| Compound | Space group | Case | Theory | Remark | Result |
|---|---|---|---|---|---|
| Al5 As4 Ga2 Sb3 | No. 160 | point defect Sb(As) (q = 0) (site 1 of 4), 42-atom host supercell, chemical potentials taken from the elemental phases | SevenNet-l3i5 (machine-learned potential) | - | defect formation energy 0.46 eV |
| In1 Ir8 La3 | No. 160 | point defect Ge(In), site fraction 1/4 | r²SCAN+SOC | - | density of states within about 0.4 eV of the Fermi energy 0.823 states/eV per atom |
| Ga2 La1 Ni4 Zr1 | No. 187 | point defect Sn(Ga), site fraction 1/8 | HSE | - | substitution energy E_sub 0.22 eV |
| Mo3 Ta1 | No. 12 | (100) facet, 6.3 Å thick film | EAM (force field) | doubtful | γ_surf 2.52 J/m² |